Compound; Case; Functional; Remark; Energy relative to the polar o-phase (Pca2_1) film [meV per formula unit]
Hf₀.₅Zr₀.₅O₂ in the tetragonal P42/nmc structure with Sr replacing 3.12% of the cations, charge-balanced by vacancies on 1.56% of the O sites; clamped to the polar phase's (111) plane at -3% biaxial strain, in its own lowest orientation, one quasi-random Zr16Hf15SrO63 cell; HSE06 on r²SCAN+rVV10 geometries; "the same calculation in r2SCAN+rVV10 missed its lab check; the tetragonal cell is distorted, and is tetragonal only on average"; -26.8
Gd-doped polar orthorhombic HfO₂ (Pca2₁) with Gd on 6.25% of cation sites and charge-compensating vacancies on 1.56% of O sites; clamped to the polar phase's (001) plane at -1% biaxial strain, in its own lowest orientation, one quasi-random Hf30Gd2O63 cell; r²SCAN+rVV10; not checked against measurements; 0.0
antipolar orthorhombic (Pbca) ZrO₂ doped with 6.25 cat.% Lu, charge-compensated by oxygen vacancies on 1.56% of the O sites; clamped to the polar phase's (001) plane at -2% biaxial strain, in its own lowest orientation, one quasi-random Zr30Lu2O63 cell; HSE06 on r²SCAN+rVV10 geometries; not checked against measurements; -31.9
vacancy-compensated Er-doped Hf₀.₅Zr₀.₅O₂ (monoclinic, P21/c) with 6.25% Er on cation sites and 1.56% vacancies on O sites; clamped to the polar phase's (001) plane at 0% biaxial strain, in its own lowest orientation, one quasi-random Hf15Zr15Er2O63 cell; HSE06 on r²SCAN+rVV10 geometries; not checked against measurements; -45.2